DFT results

Task: estimate the r²SCAN result for La2YAlC in P4/mmm.
Answer: R(450 nm) 46 %, R(550 nm) 53 %, R(633 nm) 51 % and R(650 nm) 50 %

Q: What does r²SCAN give for LaCoAl6 in P4/mmm?
A: The R(450 nm) is 58 %, the R(550 nm) is 56 %, the R(633 nm) is 55 % and the R(650 nm) is 55 %.